{"compound": "PrCuAl3", "space_group": "I4mm", "method": "r2SCAN", "interband ε2 (0.5 eV)": 43, "interband ε2 (0.75 eV)": 34, "interband ε2 (1 eV)": 29, "interband ε2 (1.25 eV)": 34, "interband ε2 (1.5 eV)": 29, "interband ε2 (2 eV)": 27}
{"compound": "YPt2Al", "space_group": "Pnma", "method": "r2SCAN", "interband ε2 (0.5 eV)": 56, "interband ε2 (0.75 eV)": 36, "interband ε2 (1 eV)": 29, "interband ε2 (1.25 eV)": 21, "interband ε2 (1.5 eV)": 18, "interband ε2 (2 eV)": 25}
{"compound": "YPtAl5", "space_group": "P4/mmm", "method": "r2SCAN", "interband ε2 (3 eV)": 15, "interband ε2 (5 eV)": 11}
{"compound": "Y4IrGa3", "space_group": "Pmm2", "method": "r2SCAN", "interband ε2 (3 eV)": 9.2, "interband ε2 (5 eV)": 7.7}
{"compound": "CuPdRh2O6", "space_group": "Cmmm", "method": "r²SCAN+U", "interband ε2 (0.5 eV)": 29, "interband ε2 (0.75 eV)": 15, "interband ε2 (1 eV)": 9.4, "interband ε2 (1.25 eV)": 4.7, "interband ε2 (1.5 eV)": 4.2, "interband ε2 (2 eV)": 6.0}
{"compound": "Sr2Pd4GeSb3", "space_group": "P-4m2", "method": "r2SCAN", "interband ε2 (3 eV)": 4.8, "interband ε2 (5 eV)": 7.2}
{"compound": "Hf3NiRhAuAl3", "space_group": "P-6", "method": "r2SCAN", "interband ε2 (0.5 eV)": 11, "interband ε2 (0.75 eV)": 21, "interband ε2 (1 eV)": 36, "interband ε2 (1.25 eV)": 39, "interband ε2 (1.5 eV)": 29, "interband ε2 (2 eV)": 24}
{"compound": "CuAu4", "space_group": "C2/m", "method": "r2SCAN", "interband ε2 (0.5 eV)": 51, "interband ε2 (0.75 eV)": 13, "interband ε2 (1 eV)": 5.0, "interband ε2 (1.25 eV)": 2.5, "interband ε2 (1.5 eV)": 1.5, "interband ε2 (2 eV)": 5.3}